According to PBEsol+DMFT, tetragonal YRhC (P4₂/mmc, no. 131) has a calculated bandgap energy of 0.00 eV.

At the PBEsol level, tetragonal Lu₂Ni₈ZnAu (P4̄m2, no. 115) (cell parameters taken from Sc₂Ni₈ZnAu) shows a calculated bandgap energy of 0.00 eV.

At the mBEEF level, tetragonal Ti₂Fe₂RhPdAl₂ (P4̄m2, no. 115) shows a calculated bandgap energy of 0.00 eV.

According to AM05, C6H16Ga2Cl4N2 (P-1) has a calculated bandgap energy of 4.74 eV.

At the PBEsol level, Sc4Pt2PdNi (R-3m) shows a calculated bandgap energy of 0.00 eV.

According to HSE06, Ru4CoIr7 (C2) (-1.2% uniaxial strain along [010]) has a calculated bandgap energy of 0.00 eV.

Experiment gives CdSe (P63mc) a band gap of 1.74 eV (300 K). According to DD-r2SCANH, cadmoselite (CdSe) has a calculated bandgap energy of 1.92 eV.

According to rSCAN, tetragonal Sr₂PdH₄ (I4/mmm, no. 139) has a calculated bandgap energy of 1.06 eV.

According to AM05, orthorhombic Pb₃SnSe₃Te (Amm2, no. 38) ((001)-plane biaxial strain: -3%) has a calculated bandgap energy of 0.00 eV.

According to AM05, orthorhombic TiNiSi (Pnma) (+3.6% shear strain between [010] and [001]) has a calculated bandgap energy of 0.00 eV.

According to r2SCAN, tetragonal Ru₂Al₃ (I4/mmm, no. 139) (at 2.5 GPa) has a calculated bandgap energy of 0.00 eV.

According to HSE06, Os4Ni5 (I4/mmm) has a calculated bandgap energy of 0.00 eV.

According to PBE0, Sn2Ge2SeSTe2 (Pm) (at 1 GPa) (remark: doubtful: the k-points may have missed a band edge, or a crossing of bands) has a calculated bandgap energy of 1.09 eV.

According to HSE06, monoclinic K₂LiAgPbO₄ (Cm, no. 8) has a calculated bandgap energy of 1.52 eV.

At the BLYP level, NaCaIrH6 (P4/nmm) shows a calculated bandgap energy of 3.46 eV.

As measured, CuAlS2 (chalcopyrite) has a band gap of 3.5 eV (approximate). According to HSE06, monoclinic CuAlS₂ (Cm, no. 8) has a calculated bandgap energy of 0.89 eV.

At the DSH level, triclinic Sc₂Si₄O₁₁ (P1̄, no. 2) (under uniaxial strain of -1.6% in the [100] direction) shows a calculated bandgap energy of 8.38 eV.

According to HSE06, TiGa7 (Fm-3m) (+1% biaxial strain in the (001) plane, other dimensions held) has a calculated bandgap energy of 0.00 eV.

According to HISS, monoclinic NbVIr₁₀ (C2/m, no. 12) has a calculated bandgap energy of 0.00 eV.

At the r2SCAN+rVV10+SOC level, rhombohedral Bi₃S₄ (R3̄m, no. 166) ((0001)-plane biaxial strain: +1.6%) shows a calculated bandgap energy of 0.00 eV.

At the HSE06 level, tetragonal K₂InH₅ (P4/mmm, no. 123) shows a calculated bandgap energy of 2.18 eV.

At the HSE12s level, tetragonal WPt₄Ag₃ (I4/mmm, no. 139) shows a calculated bandgap energy of 0.00 eV.

According to B3LYP, triclinic C₁₄H₁₂Cl₆Si₂ (P1̄, no. 2) (+1.5% biaxial strain parallel to (001), zero out-of-plane strain) has a calculated bandgap energy of 5.60 eV.

According to MS0, orthorhombic Cr₂Te₂BrI (Pmm2, no. 25) (ferromagnetic order) has a calculated bandgap energy of 0.00 eV.